Within rev-vdW-DF2, detachment of CH$_{2}$CHCH from surface-bound Pt(CH$_{2}$CHCH), with both CH$_{2}$CHCH and Pt staying adsorbed, on Pt(111) is found to have a Pt–C distance in the transition state, breaking bond of 2.54 Å, an imaginary frequency of the transition state (magnitude, rigid slab) of 129 cm⁻¹, a Q$_{ads}$^TS (Bader, net) of -0.07 e and a change in forward activation energy on including zero-point energy of -0.04 eV.

the reaction Pt(CO)* → Pt* + CO* on Si-terminated PtSi(011) (axes b < a < c) precovered with 5.1 Cl per nm² (slab cell with a surface area of 1.58 nm²) was studied in rev-vdW-DF2 (remark: the surface itself rearranges), where its Pt–C distance in the transition state, breaking bond equals 2.73 Å, its imaginary frequency of the transition state (magnitude, rigid slab) equals 52 cm⁻¹, its Q$_{ads}$^TS (Bader, net) equals -0.85 e and its change in forward activation energy on including zero-point energy equals -0.01 eV.